Computed values

N2Ni5Pt [Cmmm], (010) surface
functional: DFT (r2SCAN)
surface energy per unit area: 0.98 J/m^2

cubic AlF3, (100) surface
functional: DFT (r2SCAN)
surface energy per unit area: 1.03 J/m^2

Li2Mg2O3 [R-3m], (0001) surface
functional: DFT (r2SCAN)
surface energy per unit area: 0.52 J/m^2

B12CuNi11 [Cm], (11-1) surface, spin-paired calculation
functional: DFT (r2SCAN)
surface energy per unit area: 1.56 J/m^2

Bi3Se2S2 [C2/m], (201) surface
functional: r2SCAN+rVV10
remark: perhaps lowered by a distortion
surface energy per unit area: 0.27 J/m^2

AsS3 [I213], (301) surface
functional: r2SCAN+rVV10
remark: perhaps lowered by a distortion
surface energy per unit area: 0.39 J/m^2

CeN8ThZr4 [Amm2], (100) surface
functional: DFT (r2SCAN)
surface energy per unit area: 1.34 J/m^2

TiVN [I-4m2], (101) surface
functional: DFT (r2SCAN)
surface energy per unit area: 2.42 J/m^2

O6RbTaTe [Imma], (211) surface
functional: DFT (r2SCAN)
remark: may be polar
surface energy per unit area: 1.16 J/m^2

Ag2O4V [R-3m], (01-12) surface
functional: DFT (r2SCAN)
surface energy per unit area: 0.35 J/m^2

Ga3Hg2La [Cmcm], (001) surface
functional: DFT (r2SCAN)
surface energy per unit area: 0.55 J/m^2

orthorhombic perovskite CuNdO3, (001) surface
functional: DFT (r2SCAN)
surface energy per unit area: 1.44 J/m^2